DFT results

ZnTe (F-43m)
functional: PBEsol+D3(BJ)
calculated bandgap: 1.46 eV
expt.: band gap = 2.26 eV (bulk)

TiTaMo<sub>4</sub> (P2/m), +1.5% biaxial strain in the (001) plane
functional: r2SCAN meta-GGA
calculated bandgap: 0.00 eV

BiVSe<sub>4</sub> (Cmmm), on the lattice of BiNbSe4
functional: revPBE
calculated bandgap: 0.00 eV

ordered Ge<sub>0.5</sub>Si<sub>0.5</sub>O<sub>2</sub> (I-4), -3% biaxial strain in the (001) plane
functional: WC
calculated bandgap: 4.49 eV

ordered W<sub>0.5</sub>Mo<sub>0.5</sub>S<sub>0.5</sub>Se<sub>1.5</sub> (P3m1), +2% biaxial strain in the (0001) plane
functional: DFT-LDA
calculated bandgap: 0.64 eV

Bi<sub>2</sub>Te<sub>2</sub>Se, freestanding sheet
functional: HSE06 hybrid DFT
calculated bandgap: 1.37 eV

ordered In<sub>0.75</sub>Ga<sub>0.25</sub>Te<sub>0.875</sub>S<sub>0.125</sub> (Amm2), at 1 GPa
functional: DFT-LDA
calculated bandgap: 0.00 eV

CaCu2Si2 (I4/mmm), at 4 GPa
functional: DFT (PBEsol)
calculated bandgap: 0.00 eV

PbCd2S3 (P1)
functional: HSE06 hybrid DFT
remark: doubtful: the cells may differ in a second way, such as a distortion that only some of them made, so their differences needn't come from the stated change
calculated bandgap: 2.65 eV

ReNiSb (F-43m)
functional: DFT (PBE)
calculated bandgap: 0.00 eV

AuNiSn<sub>2</sub> (P3m1)
functional: DFT (PBEsol)
calculated bandgap: 0.00 eV

Sn<sub>2</sub>PtS<sub>2</sub>Se<sub>4</sub>, freestanding sheet, +0.8% biaxial strain in its plane
functional: HSE06@PBE
calculated bandgap: 1.77 eV

Zr2SSe2Te (P3m1)
functional: PBE+D3(BJ)
calculated bandgap: 0.00 eV

Ga<sub>2</sub>AlP<sub>3</sub> (P3m1), +2% uniaxial strain along [0001], other dimensions held
functional: PBE0@PBE
calculated bandgap: 2.85 eV

Ti<sub>4</sub>Al<sub>2</sub>CN (P-3m1), +1.5% biaxial strain in the (0001) plane
functional: DFT (PBE)
calculated bandgap: 0.00 eV

ordered Ga<sub>0.5</sub>Al<sub>0.5</sub>N (P3m1), -1.5% biaxial strain in the (0001) plane
functional: B3LYP
calculated bandgap: 4.58 eV